Simulation summary

compound & theory & remark & log10 of an upper bound on the high-pressure rate constant in s⁻¹ (200 °C) & log10 of an upper bound on the high-pressure rate constant in s⁻¹ (300 °C) & log10 of an upper bound on the high-pressure rate constant in s⁻¹ (400 °C) \\
\hline
the gas-phase reaction [PbH2]2 → 2 PbH2 & a collision-limit estimate on CCSD(T)//PBE0-D3(BJ) & not checked against measurements & 2.2 & 4.7 & 6.5 \\
gas-phase reaction Zr(NMe2)3(OEt) → Zr(NMe2)3 + OEt & a collision-limit estimate on ωB97M-V//PBE0-D3(BJ) & not checked against measurements & -34.3 & -24.9 & -18.4 \\
gas-phase reaction MoCl2(OiPr)3 → MoCl2(OiPr)2 + OiPr & a collision-limit estimate on ωB97M-V//PBE0-D3(BJ) & not checked against measurements & -8.6 & -3.5 & 0.0 \\
the gas-phase reaction TaF4I → TaF4 + I & a collision-limit estimate on r2SCAN-D4//PBE0-D3(BJ) & not checked against measurements & -13.1 & -7.9 & -4.3 \\